Simulation summary

- Ta₃ReS₆Se₂ in Imm2, -3% isotropic strain within the (010) plane: r²SCAN+D3(BJ) near-Fermi-level density of states (DOS, window half-width ≈ 0.4 eV) 0.333 states/eV per atom, energy relative to the unstrained structure 30.23 meV atom⁻¹, average in-plane stress (σ_xx + σ_yy)/2 (tensile > 0) -8.550 GPa